Calculated properties

C2CdSnTi4 (space group P-6m2, no. 187), (0001) in-plane biaxial strain of -1.2% by DFT-LDA -> strain along the (0001) plane normal 0.633 %
B1 strontium telluride by SevenNet-l3i5+D3(BJ) (machine-learned potential) -> isotropic aggregate VP 3.471 km s⁻¹, transverse elastic wave velocity in the polycrystal 1.826 km s⁻¹, Debye characteristic temperature from elastic data 183.6 K
Cl6Cs2WZr (space group P-3m1, no. 164), in the Cs2TiWCl6 lattice by r2SCAN meta-GGA -> calculated smallest direct gap 0.548 eV
Hf2TiSnS8, sheet, +3.2% biaxial strain in its plane by WC -> conduction band minimum below the vacuum level 5.83 eV
cubic Na3SbSe4 (space group I-43m), +2% biaxial strain in the (001) plane, other dimensions held by GGA-PBEsol -> calculated band-gap energy 0.94 eV
GaMn2NNi (space group P4/mmm, no. 123), shear strain of +5.4% between the [001] and [100] directions by DFT-LDA -> net magnetic moment μ 0.58 Bohr magnetons per atom
NbS2Te2W (space group P3m1, no. 156), under uniaxial strain of +3% in the [11-20] direction by rev-vdW-DF2 -> DOS within ~0.2 eV of EF 0.637 states/eV per atom
Ru2TaTi (space group Fm-3m, no. 225) by GGA-PBE -> cell volume per atom 15.3 A^3/atom
AsGa4P3 (space group Amm2, no. 38) by GGA-PBE -> electron effective mass 0.09 m_e
C3GePb4 (space group P-4m2, no. 115) by r2SCAN meta-GGA -> lattice parameter a 3.877 Å, c-axis lattice parameter 11.62 Å, density 8.917 g/cm³, nearest-neighbor distance averaged over all atoms 2.380 Å, minimum first-shell distance around Ge 2.710 Å, distance from germanium to the furthest atom in its first coordination sphere 2.710 Å
Se4SnTa, isolated sheet, ε = +3% along the shortest lattice translation, zero transverse strain by GGA-PBE -> vacuum work function 5.28 eV
SnSiGe2 (space group P3m1), P3m1 order with 75% unlike pairs by r2SCAN meta-GGA -> calculated band-gap energy 0.00 eV